First-principles data

compound & space group & system & functional & remark & result \\
\hline
ScSbS3 & P21/m & - & r2SCAN+rVV10 & - & bulk modulus 36 GPa \\
Rb3NaCuSiAs3 & P-6 & - & r2SCAN+rVV10 & - & magnetic moment 0.00 μB/atom \\
K2Na6PdGa & P4/nmm & - & r2SCAN & - & mean ε2 of the transitions between bands from 800 to 2500 nm 11.5; mean absorption of a small sphere in water from 700 to 1350 nm 6.0 μm² per μm³; mean absorption of a small sphere in water from 400 to 700 nm 115.1 μm² per μm³ \\
tetragonal scandium niobium oxide ScNbO4 & P-42_1m, tetragonal & spin-restricted & r2SCAN & - & volume 11.9 Å³/atom \\
tetragonal mercury zinc telluride HgZnTe2 & I-42d, tetragonal & temperature: 600, bands: hse06, carriers: holes, doping: 19 & strained cells' levels (r2SCAN, without spin-orbit coupling) & - & holes' deformation potential 2.6 eV \\
Co2Ga2GeO8 & C2/m & no spin & r2SCAN+U & - & density 5.95 g/cm³ \\
ZnInGaGeN4 & I-4 & - & HSE06 & - & calculated band gap 1.93 eV \\
tetragonal barium palladium arsenide Ba4PdAs2 & I-42d, tetragonal & temperature: 600, bands: hse06, carriers: electrons, doping: 19 & AMSET without the carriers' screening of phonons (r2SCAN's bands fitted to HSE06's, with spin-orbit coupling) & - & mobility of electrons at 600 K by AMSET 16 cm²/(V s); mobility of electrons at 600 K by AMSET along the second-best axis 3 cm²/(V s); share of polar phonons in the pure crystal's scattering of electrons at 600 K 95 %; rate at which polar phonons scatter electrons in the pure crystal at 600 K 227.5 per ps; mobility with 10¹⁹ electrons per cm³ at 600 K by AMSET 15 cm²/(V s); conductivity with 10¹⁹ electrons per cm³ at 600 K by AMSET 24 S/cm \\
monoclinic Ag2SiTe3 & Cc, monoclinic & temperature: 600, bands: hse06, carriers: electrons, doping: 19 & strained cells' levels (r2SCAN, without spin-orbit coupling) & - & electrons' deformation potential 5.2 eV \\
beta-TeO3 & - & temperature: 300, grain: 20, mass of: Te, mass: 72.6 & Boltzmann equation in r2SCAN, with Te's mass set to 72.6 & - & mean lattice thermal conductivity at 300 K by the Boltzmann equation in r2SCAN, with one element's mass changed 58.39 W/(m K); lattice thermal conductivity in its best direction at 300 K by the Boltzmann equation in r2SCAN, with one element's mass changed 76.83 W/(m K); lattice thermal conductivity in its worst direction at 300 K by the Boltzmann equation in r2SCAN, with one element's mass changed 49.17 W/(m K); ratio of the best direction's lattice thermal conductivity to the worst's at 300 K by the Boltzmann equation in r2SCAN, with one element's mass changed 1.56; mean lattice thermal conductivity with one isotope of each element at 300 K by the Boltzmann equation in r2SCAN, with one element's mass changed 59.68 W/(m K); mean width of the phonons, as a share of their frequency, at 300 K by the Boltzmann equation in r2SCAN, with one element's mass changed 0.65 % \\
rhombohedral thallium niobium iodide TlNbI6 & R3, rhombohedral & - & r2SCAN+rVV10 & - & volume 40.2 Å³/atom \\
ZnCo2Se4 & C2/m & (11-4) surface, no spin & r2SCAN+rVV10 & - & surface energy 0.57 J/m2 \\
Sc2Nb2InC3 & P63/mmc & spin-orbit: if heavy & r2SCAN & - & phonon-limited resistivity at 300 K along the best direction in r2SCAN, with any correction for spin-orbit coupling 17.02 μΩ cm; ratio of the highest to the lowest resistivity by direction in r2SCAN, with any correction for spin-orbit coupling 7.11; phonon-limited resistivity at 77 K by Ziman's formula in r2SCAN, with any correction for spin-orbit coupling 3.37 μΩ cm; rise of the phonon-limited resistivity with temperature at 300 K in r2SCAN, with any correction for spin-orbit coupling 0.400 % per K; Drude lifetime of the electrons at 300 K in r2SCAN, with any correction for spin-orbit coupling 12.2 fs; plasma energy in r2SCAN, with any correction for spin-orbit coupling 4.10 eV \\
triclinic strontium bismuth protactinium oxide Sr4Bi3PaO12 & P-1, triclinic & - & r2SCAN & - & volume 15.8 Å³/atom \\
triclinic Li18ZnNi3Mn4C8O24F18 & P-1, triclinic & - & r2SCAN & the magnetic order is undecided & largest atomic moment 4.26 μB; magnetisation 0.24 T; lead of parallel spins over the best other order -10 meV per magnetic atom \\
rhombohedral Ta2KRb3Cs2O8 & R3, rhombohedral & - & r2SCAN, of the electrons alone, at long wavelengths & - & refractive index 1.601; birefringence 0.009 \\
monoclinic Sb2OSeS & C2/m, monoclinic & - & HSE06+D3, of the electrons alone, at long wavelengths & - & birefringence 0.582; refractive index 3.115 \\
cubic Cu3Ge2Si3P6(111) slab & I-43m, cubic & - & r2SCAN & may be polar & surface energy 1.15 J/m2 \\
cubic calcium platinum oxide CaPt6O8(211) slab & Pm-3, cubic & - & r2SCAN & - & surface energy 1.71 J/m2 \\
rhombohedral V-Mo compound V4Mo3 & R-3, rhombohedral & - & r2SCAN & - & bulk modulus 227 GPa \\
orthorhombic Fe-Ir compound FeIr5 & Cmmm, orthorhombic & - & r2SCAN & - & formation energy -0.06 eV/atom \\
ThCr2Si2-type Ni2SmAs2 & - & - & r2SCAN+rVV10 & - & volume 16.1 Å³/atom \\
Ta2HgC & P63/mmc & - & r2SCAN & - & bulk modulus 197 GPa \\
monoclinic Sm-Au-Al compound Sm2Au9Al3 & C2/c, monoclinic & - & r2SCAN & 4f moments left out & magnetic moment 0.00 μB/atom \\